Simulation summary

When Ca2In3GaB4O14 [R3] is calculated with PBEsol, the computed direct band gap is 2.783 eV.

We ran M06 on Ag₃HfCl₇ [Cm, #8] and found that its computed direct band gap is 4.885 eV.